BaPdWO₆ (space group P312) by r²SCAN → largest component of the Pockels tensor 1.85 pm/V, largest EO figure of merit n³r 24.3 pm/V, highest n³r normalized by the relative permittivity in the field direction 1.46 pm/V
KAg₃S₂ (space group Fd3̄m) by r²SCAN (remark: has imaginary modes) → static dielectric constant 9.1
hexagonal close-packed zinc by r²SCAN → per-axis rms displacement of Zn atoms from equilibrium at 298 K 0.116 angstrom
YNi₂Al₃ (space group P6/mmm) by r²SCAN → high-energy cut-off of the phonon spectrum 49 meV
MgGa₂Te₄ (space group I4̄2m) by r2SCAN and r2SCAN+rVV10 → ωLO,max 273 cm^-1
BaCaZnSb2 (space group Cmc21) by r2SCAN+rVV10 → specific heat at constant volume at 298 K 0.249 J/(g K)
ordered Sr₀.₂₅Ca₀.₇₅S (space group Cmmm), calculated at 300 K by r²SCAN → upper cut-off frequency enclosing 50% of the integrated spectral thermal conductivity κ(ω) for 100 nm grains 108 cm^-1, upper cut-off frequency enclosing 90% of the integrated spectral thermal conductivity κ(ω) for 100 nm grains 205 cm^-1
Ca₂HfZrN₄ (space group P2/m), calculated at 600 K by r²SCAN → grain-interior phonon thermal conductivity parallel to a at 100 nm grain size 3.9 W/m-K, phonon thermal conductivity in the b direction inside one 100 nm grain 4.7 W/m-K, intragranular κ_lat along the c axis (grain size 100 nm) 2.4 W/m-K
Zn₃Ti₂O₇ (space group Cmc2₁) by r²SCAN → main Raman peak position 206 cm^-1, percent area of the most intense Raman band 14, scattering efficiency per unit path length and solid angle of the strongest Raman peak 980 ×10⁻⁹ per cm per sr, Raman efficiency summed over all modes 7200 ×10⁻⁹ per cm per sr, mean optical dielectric constant 5.74
HgZnSe2 (space group I-42d), electrons by r2SCAN with spin–orbit coupling (remark: The undoped crystal's own electrons and holes change the coefficient by 10 μV/K or more up to 10¹⁸ per cm³ at 900 K, and the second set's often at heavier doping and lower temperature too. Those values hang on the gap, and on giving electrons and holes the same relaxation time. r2SCAN usually makes a gap too narrow. HSE06 gives these bands a gap of 0.92 eV) → thermopower at 900 K for a doping level of 1e+18 cm⁻³ -197 μV K⁻¹, thermopower at 900 K for a doping level of 1e+19 cm⁻³ -131 μV K⁻¹
C15 HfFe₂ by GGA-PBEsol → electrical resistivity at 300 K 20.0 μΩ·cm
TbCuB5O10 (space group Ibam), at 300 K by r²SCAN → a-axis lattice thermal conductivity 2.8 W/m-K, lattice contribution to the b-axis thermal conductivity 4.7 W/m-K, κ_lat (c axis) 7.9 W/m-K
MnTa3(PO4)6 (space group P1) by HSE → optical dielectric constant 2.99, refractive index 1.73, birefringence Δn 0.041, reflectance in the transparent region below the gap 0.071, electronic polarizability 45.3 Å³ per formula unit
BaAg2O2 (space group I41/amd) by r²SCAN → per-axis rms displacement of Ag atoms from equilibrium at 298 K 0.130 angstrom, per-axis rms displacement of Ba atoms from equilibrium at 298 K 0.110 angstrom, per-axis rms displacement of O atoms from equilibrium at 298 K 0.136 angstrom
PtAlTaO6 (space group P42nm) by r²SCAN → elastic stiffness constant C11 318 GPa, elastic stiffness constant C12 236 GPa, elastic stiffness constant C13 167 GPa, elastic stiffness constant C33 465 GPa, elastic stiffness constant C44 115 GPa, elastic stiffness constant C66 231 GPa
Ti2Sn3O10 (space group Cmm2) by r²SCAN (remark: signs depend on the cell's orientation) → frequency-doubling coefficient d32 0.19 pm/V, frequency-doubling coefficient d33 -0.03 pm/V, frequency-doubling coefficient d31 -0.03 pm/V
lead zirconate (PbZrO₃) (space group R3̄c) by r²SCAN → enthalpy of formation -2.69 eV/atom
CASN (CaAlSiN₃) (space group P2₁) by r²SCAN → Ca rms displacement from equilibrium along a, ⟨u_a²⟩^(1/2), at 298 K 0.085 angstrom, square root of the b-axis mean-square displacement of Ca at 298 K 0.072 angstrom, rms displacement of Ca along c at 298 K 0.081 angstrom, Al rms displacement from equilibrium along a, ⟨u_a²⟩^(1/2), at 298 K 0.058 angstrom, square root of the b-axis mean-square displacement of Al at 298 K 0.057 angstrom, rms displacement of Al along c at 298 K 0.059 angstrom
Ba3Fe2PtO9 (space group P63mc) by r2SCAN+U → rms displacement of O along c at 298 K 0.089 angstrom, √⟨u_⊥c²⟩ of O at 298 K 0.088 angstrom
BaMnS₂ (space group Cmcm) by r2SCAN+rVV10 → percent change in lattice parameter a per 1% change in volume 0.25, axial strain εb (%) at a volume strain of 1% 0.23, relative change in cell parameter c (%) for a relative volume change of 1% 0.52
BaMn(PO4)F2 (space group P21/c), at 300 K by r2SCAN+U → lattice thermal conductivity 1.4 W/m-K, monoisotopic lattice thermal conductivity 1.4 W/m-K, phonon thermal conductivity κph in grains of size 100 nm 1.3 W/m-K, phonon thermal diffusivity 0.60 mm²/s, ρc_v 2.32 MJ/(m³ K), specific-heat-weighted anharmonic phonon linewidth in percent of frequency 3.8
AlSiSe3 (space group P-31m), holes by HSE06 with spin–orbit coupling → thermopower at 900 K for a doping level of 1e+18 cm⁻³ 756 μV K⁻¹, thermopower at 900 K for a doping level of 1e+19 cm⁻³ 557 μV K⁻¹, thermopower at 900 K for a doping level of 1e+20 cm⁻³ 359 μV K⁻¹, thermopower at 900 K for a doping level of 1e+21 cm⁻³ 159 μV K⁻¹
BaY₂S₄ (space group Pnma) by r2SCAN+rVV10 → wavenumber shift per unit pressure of the highest-lying mode 5.2 cm-1/GPa, mode Grüneisen parameter γ of the highest optical phonon 1.00, minimum phonon Gruneisen parameter with a low-frequency cutoff of 50 cm-1 -0.9, B0 65 GPa
BaYF₅ (space group C2/c) by r²SCAN → specific heat at constant volume at 298 K 0.482 J/(g K)